DFT results

optB86b-vdW on r2SCAN geometries run on CoSi2 in Fm-3m, dissolved Rh, rich limits set by the pure elements or spontaneous vacancies, ignoring other compounds (remark: the same calculation in r2SCAN missed its lab check; this route is in doubt) finished: equilibrium activation energy of diffusion by Co vacancies, from its most stable site (Co-rich) = 5.08 eV, equilibrium activation energy of diffusion by Si vacancies, from its most stable site (Co-rich) = 3.58 eV, equilibrium activation energy of diffusion by Co vacancies, from its most stable site (Si-rich) = 3.04 eV, equilibrium activation energy of diffusion by Si vacancies, from its most stable site (Si-rich) = 5.57 eV